{"formula": "a-In–Ga–Zn–O with cation ratio In:Ga:Zn = 2:3:1", "case": "O atom (of a hydroxyl; neighbours Ga at 1.88 Å (which has 4 O), Ga at 1.95 Å (5 O); H at 1.011 Å; 1.01 Å from the defect) at interstitial H (charge +1; as a hydroxyl; nearest metals Ga at 2.3 Å, Ga at 2.5 Å, Ga at 2.5 Å, Ga at 2.9 Å and Zn at 3.0 Å)", "xc": "r2SCAN with half a core hole", "remark": "such values missed their lab check; a learned potential made the glass; includes a lasting rearrangement of the glass", "O K-edge onset energy relative to that of the same atom in the defect-free cell [eV]": 2.13, "E_centroid(with defect) − E_centroid(without defect) for the same atom's O K-edge absorption [eV]": 1.95}
{"formula": "amorphous In-Ga oxide (In:Ga = 1:5)", "case": "O atom (neighbours Ga at 1.86 Å (which has 4 O), Ga at 1.91 Å (4 O), Ga at 2.03 Å (4 O); 1.69 Å from the defect) at an O vacancy (charge +2; the missing O was bonded to 3 Ga; nearest metals Ga at 2.2 Å, Ga at 2.3 Å, Ga at 2.3 Å, Ga at 3.4 Å and In at 3.4 Å)", "xc": "r2SCAN with half a core hole", "remark": "such values missed their lab check; a learned potential made the glass", "O K-edge onset energy relative to that of the same atom in the defect-free cell [eV]": 0.20, "E_centroid(with defect) − E_centroid(without defect) for the same atom's O K-edge absorption [eV]": -0.32}
{"formula": "amorphous GaZnO_x (Ga/Zn = 2/1)", "case": "O atom (neighbours Zn at 1.88 Å (which has 4 O), Zn at 1.91 Å (4 O), Zn at 1.95 Å (5 O); 2.32 Å from the defect) at an O vacancy (charge 0; the missing O was bonded to 2 Ga and 2 Zn; nearest metals Ga at 1.4 Å, Ga at 1.6 Å, Zn at 2.1 Å, Zn at 2.6 Å and Ga at 3.4 Å)", "xc": "LAK with a full core hole on r2SCAN geometries", "remark": "such values missed their lab check; a learned potential made the glass", "O K-edge onset energy relative to that of the same atom in the defect-free cell [eV]": -0.79, "E_centroid(with defect) − E_centroid(without defect) for the same atom's O K-edge absorption [eV]": -0.07}
{"formula": "amorphous In-Zn oxide (In:Zn = 5:1)", "case": "O atom (neighbours Zn at 2.04 Å (which has 4 O), In at 2.07 Å (5 O), In at 2.16 Å (6 O), In at 2.52 Å (6 O); 2.38 Å from the defect) at an O vacancy (charge +2; the missing O was bonded to 4 In; nearest metals In at 2.4 Å, In at 2.4 Å, In at 2.5 Å, In at 2.6 Å and Zn at 3.7 Å)", "xc": "r2SCAN with a full core hole", "remark": "such values missed their lab check; a learned potential made the glass", "O K-edge onset energy relative to that of the same atom in the defect-free cell [eV]": -0.53, "E_centroid(with defect) − E_centroid(without defect) for the same atom's O K-edge absorption [eV]": -0.18}
{"formula": "amorphous In-Ga-Zn oxide (In:Ga:Zn = 1:2:1)", "case": "O atom (neighbours Zn at 1.94 Å (which has 4 O), Ga at 1.98 Å (5 O), Zn at 2.08 Å (4 O), Ga at 2.15 Å (5 O); 2.52 Å from the defect) at an O vacancy (charge +2; the missing O was bonded to 1 In and 2 Zn; nearest metals Zn at 2.0 Å, In at 2.0 Å, Zn at 2.1 Å, Ga at 3.5 Å and In at 3.7 Å)", "xc": "r2SCAN with half a core hole", "remark": "such values missed their lab check; a learned potential made the glass; includes a lasting rearrangement of the glass", "O K-edge onset energy relative to that of the same atom in the defect-free cell [eV]": -0.47, "E_centroid(with defect) − E_centroid(without defect) for the same atom's O K-edge absorption [eV]": -0.19}
{"formula": "amorphous Ga2O3", "case": "O atom (of a hydroxyl; neighbours Ga at 1.88 Å (which has 4 O), Ga at 1.94 Å (5 O); H at 0.976 Å; 0.98 Å from the defect) at interstitial H (charge +1; as a hydroxyl; nearest metals Ga at 2.5 Å, Ga at 2.5 Å, Ga at 2.8 Å, Ga at 2.9 Å and Ga at 3.2 Å)", "xc": "LAK with a full core hole on r2SCAN geometries", "remark": "such values missed their lab check; a learned potential made the glass; includes a lasting rearrangement of the glass", "O K-edge onset energy relative to that of the same atom in the defect-free cell [eV]": 1.23, "E_centroid(with defect) − E_centroid(without defect) for the same atom's O K-edge absorption [eV]": 0.88}
{"formula": "amorphous InZnO_x (In/Zn = 1/2)", "case": "O atom (of a hydroxyl; neighbours Zn at 1.99 Å (which has 4 O), Zn at 2.03 Å (4 O), Zn at 2.12 Å (6 O); H at 0.986 Å; 0.99 Å from the defect) at interstitial H (charge +1; as a hydroxyl; nearest metals Zn at 2.3 Å, Zn at 2.4 Å, In at 2.5 Å, Zn at 2.5 Å and Zn at 2.6 Å)", "xc": "r2SCAN with a full core hole", "remark": "such values missed their lab check; a learned potential made the glass", "O K-edge onset energy relative to that of the same atom in the defect-free cell [eV]": 1.85, "E_centroid(with defect) − E_centroid(without defect) for the same atom's O K-edge absorption [eV]": 1.09}
{"formula": "amorphous InGaO_x (In/Ga = 1/1)", "case": "O atom (neighbours Ga at 1.83 Å (which has 4 O), Ga at 1.92 Å (4 O), Ga at 1.96 Å (3 O); 3.3 Å from the defect) at an O vacancy (charge 0; the missing O was bonded to 3 In and 1 Ga; nearest metals Ga at 1.6 Å, In at 2.1 Å, In at 2.6 Å, In at 2.6 Å and Ga at 3.6 Å)", "xc": "LAK with a full core hole on r2SCAN geometries", "remark": "such values missed their lab check; a learned potential made the glass", "O K-edge onset energy relative to that of the same atom in the defect-free cell [eV]": -0.39, "E_centroid(with defect) − E_centroid(without defect) for the same atom's O K-edge absorption [eV]": -0.02}
{"formula": "a-In–Ga–Zn–O with cation ratio In:Ga:Zn = 1:3:6", "case": "hydroxyl's O at interstitial H (charge +1)", "xc": "LAK with a full core hole on r2SCAN geometries", "remark": "such values missed their lab check; a learned potential made the glass; some sites aren't minima in HSE06; some sites include a lasting rearrangement of the glass", "O K-edge XANES onset energy shift with respect to the same atom in the defect-free host, averaged over the 3 sites where the absorber is bonded to 1 In and 1 Zn [eV]": 1.87, "O K-edge XANES onset energy shift with respect to the same atom in the defect-free host, averaged over the 6 sites where the absorber is bonded to 1 In and 2 Zn [eV]": 1.73, "per-atom defect-induced shift of the O K-edge onset, averaged over the 8 O sites coordinated by 3 Zn [eV]": 2.00, "first-moment (centroid) shift ΔE of the O K-edge absorption versus the same atom in the defect-free host, mean for 31 sites [eV]": 0.96, "O K-edge XAS center-of-mass shift relative to the same atom with no defect (bottom of the range over 31 sites) [eV]": 0.57, "O K-edge absorption centroid shift relative to the same atom without the defect, maximum over 31 sites [eV]": 1.43}
{"formula": "amorphous InGaO_x (In/Ga = 1/2)", "case": "O atom (neighbours Ga at 1.85 Å (which has 4 O), Ga at 1.87 Å (4 O), Ga at 1.91 Å (4 O); 2.35 Å from the defect) at an O vacancy (charge +2; the missing O was bonded to 4 Ga; nearest metals Ga at 2.1 Å, Ga at 2.1 Å, Ga at 2.1 Å, Ga at 2.2 Å and Ga at 3.3 Å)", "xc": "r2SCAN with half a core hole", "remark": "such values missed their lab check; a learned potential made the glass", "O K-edge onset energy relative to that of the same atom in the defect-free cell [eV]": -0.01, "E_centroid(with defect) − E_centroid(without defect) for the same atom's O K-edge absorption [eV]": 0.06}
{"formula": "amorphous InGaZnO4 (cooled at 270 K/ps)", "case": "O atom (neighbours Ga at 1.78 Å (which has 4 O), Zn at 1.89 Å (4 O), Zn at 1.96 Å (6 O); 3.32 Å from the defect) at an O vacancy (charge +2; the missing O was bonded to 1 Ga and 2 Zn; nearest metals Ga at 2.0 Å, Ga at 3.0 Å, Zn at 3.0 Å, Zn at 3.0 Å and Ga at 3.1 Å)", "xc": "r2SCAN with a full core hole", "remark": "such values missed their lab check; a learned potential made the glass; includes a lasting rearrangement of the glass", "O K-edge onset energy relative to that of the same atom in the defect-free cell [eV]": -0.06, "E_centroid(with defect) − E_centroid(without defect) for the same atom's O K-edge absorption [eV]": 0.18}
{"formula": "amorphous GaZnO_x (Ga/Zn = 1/2)", "case": "O atom (of a hydroxyl; neighbours Ga at 1.90 Å (which has 4 O), Ga at 2.24 Å (5 O), Zn at 2.28 Å (4 O); H at 0.979 Å; 0.98 Å from the defect) at interstitial H (charge +1; as a hydroxyl; nearest metals Ga at 2.4 Å, Zn at 2.5 Å, Zn at 2.5 Å, Zn at 2.7 Å and Zn at 2.7 Å)", "xc": "r2SCAN with half a core hole", "remark": "such values missed their lab check; a learned potential made the glass; includes a lasting rearrangement of the glass", "O K-edge onset energy relative to that of the same atom in the defect-free cell [eV]": 2.06, "E_centroid(with defect) − E_centroid(without defect) for the same atom's O K-edge absorption [eV]": 1.33}
{"formula": "a-In–Ga–Zn–O with cation ratio In:Ga:Zn = 3:2:1", "case": "O atom (neighbours Ga at 1.88 Å (which has 4 O), Ga at 1.93 Å (4 O), In at 2.13 Å (6 O); 1.45 Å from the defect) at an O vacancy (charge +2; the missing O was bonded to 1 In and 2 Ga; nearest metals Ga at 1.7 Å, In at 2.3 Å, Ga at 2.9 Å, Ga at 3.0 Å and In at 3.5 Å)", "xc": "r2SCAN with half a core hole", "remark": "such values missed their lab check; a learned potential made the glass", "O K-edge onset energy relative to that of the same atom in the defect-free cell [eV]": -0.19, "E_centroid(with defect) − E_centroid(without defect) for the same atom's O K-edge absorption [eV]": -0.39}
{"formula": "a-In–Ga–Zn–O with cation ratio In:Ga:Zn = 1:1:2", "case": "O atom (of a hydroxyl; neighbours Zn at 1.90 Å (which has 4 O), Zn at 2.06 Å (4 O), In at 2.32 Å (6 O); H at 1.008 Å; 1.01 Å from the defect) at interstitial H (charge +1; as a hydroxyl; nearest metals Zn at 2.4 Å, Zn at 2.6 Å, Zn at 2.8 Å, Ga at 2.9 Å and In at 3.0 Å)", "xc": "r2SCAN with half a core hole", "remark": "such values missed their lab check; a learned potential made the glass; includes a lasting rearrangement of the glass", "O K-edge onset energy relative to that of the same atom in the defect-free cell [eV]": 2.34, "E_centroid(with defect) − E_centroid(without defect) for the same atom's O K-edge absorption [eV]": 1.51}
{"formula": "amorphous GaZnO_x (Ga/Zn = 5/1)", "case": "O atom (neighbours Ga at 1.87 Å (which has 4 O), Ga at 1.88 Å (5 O), Ga at 1.89 Å (4 O); 2.45 Å from the defect) at an O vacancy (charge 0; the missing O was bonded to 2 Ga and 1 Zn; nearest metals Ga at 1.3 Å, Zn at 1.8 Å, Ga at 2.4 Å, Ga at 2.9 Å and Zn at 3.5 Å)", "xc": "r2SCAN with half a core hole", "remark": "such values missed their lab check; a learned potential made the glass", "O K-edge onset energy relative to that of the same atom in the defect-free cell [eV]": -0.44, "E_centroid(with defect) − E_centroid(without defect) for the same atom's O K-edge absorption [eV]": -0.24}
{"formula": "amorphous InGaO_x (In/Ga = 2/1)", "case": "O atom (neighbours Ga at 1.86 Å (which has 4 O), Ga at 2.08 Å (4 O), In at 2.13 Å (5 O), In at 2.47 Å (6 O); 2.46 Å from the defect) at an O vacancy (charge 0; the missing O was bonded to 1 In and 2 Ga; nearest metals In at 1.8 Å, Ga at 1.8 Å, Ga at 2.7 Å, Ga at 3.0 Å and In at 3.6 Å)", "xc": "r2SCAN with a full core hole", "remark": "such values missed their lab check; a learned potential made the glass; the structure isn't a minimum in HSE06; it may ionize in a larger cell", "O K-edge onset energy relative to that of the same atom in the defect-free cell [eV]": -0.37, "E_centroid(with defect) − E_centroid(without defect) for the same atom's O K-edge absorption [eV]": -0.24}
{"formula": "amorphous GaZnO_x (Ga/Zn = 1/1)", "case": "O atom (neighbours Ga at 1.87 Å (which has 4 O), Ga at 1.90 Å (3 O), Zn at 2.05 Å (4 O); 2.06 Å from the defect) at an O vacancy (charge 0; the missing O was bonded to 2 Ga and 1 Zn; nearest metals Ga at 1.4 Å, Zn at 1.9 Å, Ga at 2.0 Å, Ga at 3.3 Å and Ga at 3.4 Å)", "xc": "LAK with a full core hole on r2SCAN geometries", "remark": "such values missed their lab check; a learned potential made the glass", "O K-edge onset energy relative to that of the same atom in the defect-free cell [eV]": -0.68, "E_centroid(with defect) − E_centroid(without defect) for the same atom's O K-edge absorption [eV]": -0.40}
{"formula": "amorphous In-Zn oxide (In:Zn = 1:3)", "case": "O atom (neighbours Zn at 1.89 Å (which has 3 O), Zn at 1.95 Å (4 O), Zn at 1.97 Å (5 O), In at 2.14 Å (5 O); 2.17 Å from the defect) at an O vacancy (charge 0; the missing O was bonded to 1 In and 3 Zn; nearest metals In at 1.7 Å, Zn at 1.8 Å, Zn at 2.1 Å, Zn at 2.5 Å and In at 3.3 Å)", "xc": "r2SCAN with half a core hole", "remark": "such values missed their lab check; a learned potential made the glass; it may ionize in a larger cell", "O K-edge onset energy relative to that of the same atom in the defect-free cell [eV]": 0.13, "E_centroid(with defect) − E_centroid(without defect) for the same atom's O K-edge absorption [eV]": 0.02}
{"formula": "amorphous InZnO_x (In/Zn = 2/1)", "case": "O atom (neighbours In at 2.00 Å (which has 4 O), In at 2.12 Å (6 O), In at 2.16 Å (6 O); 2.0 Å from the defect) at an O vacancy (charge +2; the missing O was bonded to 3 In and 1 Zn; nearest metals In at 2.0 Å, Zn at 2.4 Å, In at 2.5 Å, In at 2.6 Å and Zn at 3.2 Å)", "xc": "r2SCAN with half a core hole", "remark": "such values missed their lab check; a learned potential made the glass", "O K-edge onset energy relative to that of the same atom in the defect-free cell [eV]": 0.10, "E_centroid(with defect) − E_centroid(without defect) for the same atom's O K-edge absorption [eV]": 0.09}
{"formula": "a-In–Ga–Zn–O with cation ratio In:Ga:Zn = 1:3:2", "case": "hydroxyl's O at interstitial H (charge +1)", "xc": "LAK with a full core hole on r2SCAN geometries", "remark": "such values missed their lab check; a learned potential made the glass; some sites include a lasting rearrangement of the glass", "shift in the O K-edge onset energy relative to the same atom in the defect-free structure, highest value among 35 sites [eV]": 2.60, "spread (1 s.d.) of the X-ray absorption onset shift at the oxygen K edge among 35 sites [eV]": 0.38, "per-atom defect-induced shift of the O K-edge onset, averaged over the 3 O sites coordinated by 2 Ga [eV]": 1.97, "O K-edge XANES onset energy shift with respect to the same atom in the defect-free host, averaged over the 5 sites where the absorber is bonded to 1 Ga and 1 Zn [eV]": 1.66, "O K-edge XANES onset energy shift with respect to the same atom in the defect-free host, averaged over the 3 sites where the absorber is bonded to 1 Ga and 2 Zn [eV]": 2.04, "O K-edge XANES onset energy shift with respect to the same atom in the defect-free host, averaged over the 6 sites where the absorber is bonded to 1 In and 1 Ga [eV]": 1.96}
{"formula": "amorphous InZnO_x (In/Zn = 1/1)", "case": "O atom (neighbours Zn at 2.04 Å (which has 5 O), In at 2.11 Å (6 O), In at 2.18 Å (3 O), In at 2.23 Å (6 O); 3.4 Å from the defect) at an O vacancy (charge 0; the missing O was bonded to 2 In and 2 Zn; nearest metals In at 1.4 Å, Zn at 1.7 Å, In at 2.6 Å, Zn at 2.7 Å and Zn at 3.0 Å)", "xc": "r2SCAN with a full core hole", "remark": "such values missed their lab check; a learned potential made the glass; it may ionize in a larger cell", "O K-edge onset energy relative to that of the same atom in the defect-free cell [eV]": -0.23, "E_centroid(with defect) − E_centroid(without defect) for the same atom's O K-edge absorption [eV]": 0.17}
{"formula": "amorphous InZnO_x (In/Zn = 1/5)", "case": "O atom (of a hydroxyl; neighbours Zn at 1.98 Å (which has 4 O), Zn at 2.00 Å (4 O), Zn at 2.13 Å (4 O); H at 0.968 Å; 0.97 Å from the defect) at interstitial H (charge +1; as a hydroxyl; nearest metals Zn at 2.5 Å, Zn at 2.5 Å, Zn at 2.6 Å, Zn at 2.7 Å and Zn at 2.8 Å)", "xc": "LAK with a full core hole on r2SCAN geometries", "remark": "such values missed their lab check; a learned potential made the glass; includes a lasting rearrangement of the glass", "O K-edge onset energy relative to that of the same atom in the defect-free cell [eV]": 0.95, "E_centroid(with defect) − E_centroid(without defect) for the same atom's O K-edge absorption [eV]": 1.07}
{"formula": "amorphous In-Ga-Zn oxide (In:Ga:Zn = 2:1:1)", "case": "O atom (neighbours Zn at 1.98 Å (which has 4 O), In at 2.11 Å (6 O), In at 2.18 Å (6 O), In at 2.19 Å (5 O); 2.28 Å from the defect) at an O vacancy (charge +2; the missing O was bonded to 3 In and 1 Zn; nearest metals In at 2.2 Å, In at 2.4 Å, In at 2.4 Å, Zn at 2.9 Å and Ga at 3.5 Å)", "xc": "r2SCAN with half a core hole", "remark": "such values missed their lab check; a learned potential made the glass; includes a lasting rearrangement of the glass", "O K-edge onset energy relative to that of the same atom in the defect-free cell [eV]": 0.05, "E_centroid(with defect) − E_centroid(without defect) for the same atom's O K-edge absorption [eV]": -0.14}
{"formula": "a-In–Ga–Zn–O with cation ratio In:Ga:Zn = 5:1:6", "case": "O atom (neighbours Zn at 1.96 Å (which has 4 O), Zn at 1.98 Å (4 O), Zn at 2.03 Å (4 O), In at 2.20 Å (5 O); 2.44 Å from the defect) at an O vacancy (charge 0; the missing O was bonded to 2 In and 2 Zn; nearest metals In at 1.6 Å, In at 1.9 Å, Zn at 2.3 Å, Zn at 2.7 Å and Zn at 2.9 Å)", "xc": "r2SCAN with half a core hole", "remark": "such values missed their lab check; a learned potential made the glass", "O K-edge onset energy relative to that of the same atom in the defect-free cell [eV]": -0.20, "E_centroid(with defect) − E_centroid(without defect) for the same atom's O K-edge absorption [eV]": -0.51}
{"formula": "amorphous In-Ga oxide (In:Ga = 3:1)", "case": "O atom (of a hydroxyl; neighbours In at 2.18 Å (which has 6 O), In at 2.20 Å (5 O), In at 2.33 Å (6 O); H at 0.971 Å; 0.97 Å from the defect) at interstitial H (charge +1; as a hydroxyl; nearest metals In at 2.7 Å, In at 2.7 Å, In at 2.8 Å, Ga at 3.1 Å and In at 3.5 Å)", "xc": "LAK with a full core hole on r2SCAN geometries", "remark": "such values missed their lab check; a learned potential made the glass", "O K-edge onset energy relative to that of the same atom in the defect-free cell [eV]": 2.45, "E_centroid(with defect) − E_centroid(without defect) for the same atom's O K-edge absorption [eV]": 0.83}
{"formula": "amorphous In-Ga-Zn oxide (In:Ga:Zn = 1:4:1)", "case": "O atom (neighbours Ga at 1.85 Å (which has 4 O), Ga at 1.87 Å (4 O), In at 2.28 Å (6 O); 2.49 Å from the defect) at an O vacancy (charge 0; the missing O was bonded to 2 Ga and 1 Zn; nearest metals Ga at 1.6 Å, Zn at 1.7 Å, Ga at 2.2 Å, Ga at 2.6 Å and In at 3.3 Å)", "xc": "r2SCAN with a full core hole", "remark": "such values missed their lab check; a learned potential made the glass", "O K-edge onset energy relative to that of the same atom in the defect-free cell [eV]": -0.27, "E_centroid(with defect) − E_centroid(without defect) for the same atom's O K-edge absorption [eV]": -0.21}
{"formula": "a-In–Ga–Zn–O with cation ratio In:Ga:Zn = 3:1:1", "case": "O atom (neighbours Ga at 1.84 Å (which has 4 O), Ga at 1.86 Å (4 O), In at 2.13 Å (5 O); 2.41 Å from the defect) at an O vacancy (charge +2; the missing O was bonded to 2 In and 1 Ga; nearest metals Ga at 2.1 Å, In at 2.2 Å, In at 2.3 Å, In at 3.1 Å and Zn at 3.4 Å)", "xc": "r2SCAN with half a core hole", "remark": "such values missed their lab check; a learned potential made the glass", "O K-edge onset energy relative to that of the same atom in the defect-free cell [eV]": 0.34, "E_centroid(with defect) − E_centroid(without defect) for the same atom's O K-edge absorption [eV]": -0.01}